r2SCAN+rVV10 predicts that the etch step *TiF2 + *O + HF(g) + H2O(g) → *TiF2-F + *O-H + H2O(g) (HF splitting its H-F bond over TiF2 and O, with H2O as the proton's relay) on fluorinated anatase TiO2(101), with 5.2 terminal F and 5.2 bridging F per nm² (1.16 nm² cell) (remark: the saddle covers only a later part of the step) has a Ti-F distance at the transition state (a bond that the reaction forms) of 1.99 Å, a O-H distance at the transition state (a bond that the reaction forms, shorter of two) of 0.98 Å, a O-H distance at the transition state (a bond that the reaction forms, longer of two) of 1.51 Å, a F-H distance at the transition state (a bond that the reaction breaks) of 3.56 Å, a O-H distance at the transition state (a bond that the reaction breaks) of 1.05 Å and a lower bound on the transition state's imaginary frequency of 66 cm-1. PBEsol ΔSCF on r2SCAN geometries predicts that In on the Zn site (InZn) in monoclinic indium gallium zinc oxide (No. 10) (Ga and Zn ordered in rows, charge +1, atom: O with 2 Ga at 1.94 to 1.95 Å, 1 Zn at 2.07 Å and 1 In at 2.25 Å, 2.2 Å from the defect) (remark: such values missed their lab check) has a core-level O 1s binding-energy shift (relative to the same site in the perfect crystal) of 0.77 eV and a core-level O 1s binding-energy shift (relative to the mean over O's sites in the perfect crystal) of 1.03 eV. DFT-PBEsol gives the band of the antisymmetric deformation of CH3 bonded to Si (6 modes per cell) at the reacting site after the step Si-H* + SiMe3(NMe2) → Si-SiMe3* + HNMe2 on H-terminated Si(100)-(2×1) (one H per dimer atom) (simulation cell of 1.2 nm²) (remark: the product may have lower forms) a harmonic wavenumber (intensity-weighted mean) of 1373 cm-1. TASK predicts that a near-interface C dangling bond with three Si back-bonds at Al₂O₃/4H-SiC(0001) (interface 2 (Al₂O₃ on the carbon face, (0001̄), of 4H-SiC), 1.0 Å into the 4H-SiC) (remark: one site in one model; shallow levels aren't counted) has a stable charge with the Fermi level at the VBM of 4H-SiC of 0.00 e and a stable charge with the Fermi level at the CBM of 4H-SiC of -1 e.